First-principles data

Task: estimate the r2SCAN+rVV10 result for the etch step (*O)HfF3 + HCl(g) → *OH + HfClF3(g) (HCl breaking the last Hf-O back bond; once the site has reacted with 2 HF; Hf in place of the reacting Si atom; the site also has a dative bond to *OH) on α-cristobalite SiO2(101) surface with 4.9 single silanols/nm² (1.63 nm² slab model) (remark: the reference surface relaxed to a lower form).
Answer: calculated E_g of the thin slab before reaction, surface states included 6.59 eV and calculated thin-slab band gap including surface states after the reaction step and removal of any gaseous product 6.57 eV

Q: What does ωB97M-V//ωB97X-D3(BJ) give for gaseous HfOBr⁺ (cation of: bromooxohafnium)?
A: The multiplicity of the electronic ground state is 1.

Task: estimate the r2SCAN-D4//ωB97X-D3(BJ) result for electron-impact cracking of TiOCl2 gas to TiOCl⁺ + Cl + 2e⁻ (remark: not checked against measurements).
Answer: 0 K thermochemical threshold energy 12.60 eV

Task: estimate the r2SCAN-D4//ωB97X-D3(BJ) result for the gas-phase dissociative ionization e⁻ + GaCl2(OSiMe3) → GaCl2 + OSiMe3⁺ (rearranged) + 2 e⁻ (remark: not checked against measurements).
Answer: 0 K thermochemical threshold energy 10.35 eV